Computed values

1. BiSn4Se5 (space group I4): r2SCAN+rVV10 (remark: elastically unstable) elastic constant C16 -25.0 GPa
2. Os2 Si2 U1 (space group I4/mmm): DFT-r2SCAN elastic constant C11 305 GPa, elastic constant C12 148 GPa, elastic constant C13 120 GPa, elastic constant C33 320 GPa, elastic constant C44 98.2 GPa, elastic constant C66 137 GPa